DFT results

Task: estimate the SevenNet-0+D3(BJ) (machine-learned potential) result for ScSb<sub>3</sub>Se<sub>4</sub>Te<sub>2</sub> (Pm).
Answer: mean atomic volume 27.1 Å³/atom

Task: estimate the DFT-HSE06 result for a (100) slab of AuCu (I4<sub>1</sub>/amd) (11.3 Å slab).
Answer: vacuum work function 4.52 eV

Q: What does DFT-PBEsol give for Mo<sub>2</sub>Al (P-3m1)?
A: The mean atomic volume is 15.1 Å³/atom.

Q: What does WC+SOC give for B1 gallium phosphide?
A: The density of states N(E) averaged over approximately E<sub>F</sub> ± 0.4 eV is 0.454 states/eV per atom.

Task: estimate the HSE06+D3(BJ) result for a 2D sheet of TeAsCl (P6<sub>3</sub>mc) (3-layer slab).
Answer: calculated energy band gap 0.00 eV

Q: What does DFT-r2SCAN give for V<sub>3</sub>Cr<sub>4</sub> (R3m)?
A: The unit cell dimension a is 4.066 angstrom and the unit cell dimension c is 17.64 angstrom.

Q: What does HSEsol give for MnNiN<sub>2</sub> (I-42d)?
A: The density of states N(E) averaged over approximately E<sub>F</sub> ± 0.2 eV is 0.613 states/eV per atom.

Task: estimate the rev-vdW-DF2 result for As substituting for S (site 1 of 5) in Hf4ZrS10 (C2/m) (5% As) (remark: doubtful).
Answer: cell spin magnetic moment 0.224 μB and highest spin moment of any atom 0.055 μB

Q: What does SevenNet-l3i5 (machine-learned potential) give for MgTeO<sub>4</sub> (F-43m)?
A: The mean atomic volume is 27.2 Å³/atom.

Task: estimate the MACE-MPA-0 (machine-learned potential) result for M'-type lutetium tantalate (remark: doubtful: this method may have relaxed the cell to another structure than the given one).
Answer: polycrystalline shear modulus in the Voigt-Reuss-Hill approximation 58.47 GPa and E<sub>VRH</sub> 153.3 GPa

Q: What does DFT (LDA) give for a Br<sub>Se</sub> center (site 1 of 2) in BeCdSe<sub>2</sub> (Pmc2<sub>1</sub>) (1 in every 16 substituted)?
A: The calculated largest spacing between adjacent energy levels near the Fermi level is 1.346 eV and the calculated HOMO-LUMO energy gap ΔE<sub>HL</sub> is 0.000 eV.

Task: estimate the DFT-PBEsol result for a Ge<sub>Mo</sub> center (6-fold site) in Mo<sub>3</sub>B<sub>2</sub> (P4/mbm) (8.33% Ge doping).
Answer: density of states N(E) averaged over approximately E<sub>F</sub> ± 0.4 eV 0.501 states/eV per atom